Calculated properties

## SnGe7C2 (I-4m2)
vdW-DF-cx results
formation energy per atom: 0.52 eV per atom

## Cu₂InGaSe₂Te₂ (C2, #5)
DFT (PBEsol) results
formation energy per atom: -0.31 eV per atom

## MgCd2F6 (P-31m)
PET-MAD-S 1.6+D3(BJ) (machine-learned potential) results
formation energy per atom: -2.89 eV per atom

## W₂Mo₂SeS₇ (P1, #1)
PET-OMat-S+D3(BJ) (machine-learned potential) results
formation energy per atom: -0.93 eV per atom